Calculated properties

formula & symmetry & method & ΔE_mix vs. F-43m ZrAuCu4 and F-43m ZrAuNi4 [meV/atom] \\
\hline
intermetallic ZrAuCuNi3 & R3m & r2SCAN meta-GGA & -2.073 \\
intermetallic ZrAuCu2Ni2 & Imm2 & DFT (PBEsol) & 5.487 \\